{"compound": "ScF3", "space_group": "Pm-3m", "measured": "formation enthalpy -1629.2 kJ/mol (298 K)", "method": "HSEsol", "ΔE_f [eV atom⁻¹]": -4.2}
{"compound": "perovskite RbCoF3", "method": "LDA", "remark": "the highest polar mode's; the same as its TO mode, since it is a metal in this method", "ω_LO(Γ) [cm⁻¹]": 429}
{"compound": "Aurivillius-phase SrBi2Nb2O9", "space_group": "Cmc2_1", "method": "PBE0", "highest zone-center phonon frequency with LO-TO splitting [cm⁻¹]": 906}
{"compound": "LiBaF3", "space_group": "Pm-3m", "method": "revPBE", "ion-clamped dielectric constant": 2.53}